{"formula": "Pt2ZnSn", "sg": "F-43m, cubic", "case": "at a pressure of 8 GPa", "xc": "PET-OMAD-S (machine-learned potential)", "lowest optical phonon at the zone centre (negative if imaginary) [cm⁻¹]": 112.6}
{"formula": "Sn2GeC2", "sg": "Imm2, orthorhombic", "xc": "PBEsol", "remark": "doubtful: the cells may differ in a second way, such as a distortion that only some of them made, so their differences needn't come from the stated change", "density of states within about 0.2 eV of the Fermi level [states/eV per atom]": 0.302}
{"formula": "GeSiO4", "sg": "Cmmm, orthorhombic", "case": "(001)-plane biaxial strain: -1%", "xc": "HSE06@PBE", "computed band gap [eV]": 5.20}
{"formula": "ZrTiTa2Si2", "sg": "Amm2, orthorhombic", "case": "at a pressure of 12 GPa", "xc": "SCAN", "computed band gap [eV]": 0.00}
{"formula": "Fe6CoPt5", "sg": "P4/mmm, tetragonal", "xc": "PBEsol", "net moment [μB per atom]": 1.67}
{"formula": "Sb2Se2Te", "case": "freestanding sheet, uniaxial strain of +0.75% in the sheet plane, transverse to the shortest primitive vector", "xc": "HSE06@PBE", "computed band gap [eV]": 1.19}
{"formula": "CsKF2", "sg": "P4/mmm", "xc": "PBE+D3", "lowest optical phonon at the zone centre (negative if imaginary) [cm⁻¹]": 44.11}
{"formula": "Ba3SrCo4O12", "sg": "Pm, monoclinic", "case": "FM", "xc": "PBEsol", "density of states within about 0.4 eV of the Fermi level [states/eV per atom]": 0.440, "spin polarisation near the Fermi level [%]": -74.05, "largest spin moment on one atom [μB]": 0.770}
{"formula": "YLuSi2O7", "sg": "C2/m, monoclinic", "case": "(100)-plane biaxial strain: -1.5%", "xc": "HSE06@PBE", "computed smallest direct gap [eV]": 6.779}
{"formula": "NaBiZr2O6", "sg": "P4/mmm, tetragonal", "xc": "MACE-MPA-0+D3(BJ) (machine-learned potential)", "lowest optical phonon at the zone centre (negative if imaginary) [cm⁻¹]": -174.2}
{"formula": "Rb2Pd3Se4", "sg": "Fddd", "xc": "PBE", "mean electron mass [electron masses]": 0.82}
{"formula": "Co2Ni3Si10", "sg": "C2/m, monoclinic", "case": "(001)-plane biaxial strain: +2%", "xc": "PBE", "density of states within about 0.4 eV of the Fermi level [states/eV per atom]": 0.204, "energy relative to the unstrained cell [meV/atom]": 7.554, "mean in-plane stress, positive in tension [GPa]": 4.408}
{"formula": "WNbIr2O8", "sg": "Pmmm", "xc": "PBE", "energy of formation [eV per atom]": -1.54}
{"formula": "Y2InN3", "sg": "P-3m1, trigonal", "case": "at a pressure of 15 GPa", "xc": "HSE06+D3(BJ)-ATM", "computed band gap [eV]": 2.28}
{"formula": "Bi2PbTiO6", "sg": "Pmm2, orthorhombic", "xc": "MACE-MPA-0 (machine-learned potential)", "lowest optical phonon at the zone centre (negative if imaginary) [cm⁻¹]": -160.7}
{"formula": "sulphotsumoite (Bi3Te2S)", "xc": "PBE+D3(BJ)", "bulk modulus [GPa]": 39}
{"formula": "TiSi", "sg": "Cmmm, orthorhombic", "case": "uniaxially strained by -0.8% along [001]", "xc": "PBE", "lowest optical phonon at the zone centre (negative if imaginary) [cm⁻¹]": 124.5}
{"formula": "Zn5S3Se2", "sg": "R3m, rhombohedral", "xc": "PBEsol+D3(BJ)", "volume [Å³ per atom]": 19.8}
{"formula": "PbAl2SnO6", "sg": "I-42m, tetragonal", "xc": "HSE06@PBE", "computed band gap [eV]": 1.39}
{"formula": "ScGaAlN3", "sg": "I4mm", "case": "-1% biaxial strain in the (001) plane", "xc": "PBE", "computed smallest direct gap [eV]": 0.803}
{"formula": "RbSrLaTeO6", "sg": "F-43m, cubic", "xc": "LDA", "computed smallest direct gap [eV]": 3.788}
{"formula": "CuLi2Sn", "sg": "Fm-3m", "xc": "PET-OMat-S (machine-learned potential)", "remark": "without LO-TO splitting", "top optical phonon [cm⁻¹]": 369}
{"formula": "Ni2RuCuAl2", "sg": "P-4m2, tetragonal", "case": "at a pressure of 5 GPa", "xc": "PBEsol", "change in volume [%]": -3.289}
{"formula": "Cd2SSe", "sg": "P3m1, trigonal", "xc": "r²SCAN", "volume [Å³ per atom]": 27.0}